Calculated properties

r2SCAN+U run on Mn3Fe2O2F8 (P-421m) finished: density = 4.20 g/cc, decomposition energy ΔEd (compound minus competing phases) = 32 meV/atom
r2SCAN run on tetragonal K2O12P4Sr (I-4, tetragonal) finished: theoretical direct band gap = 6.60 eV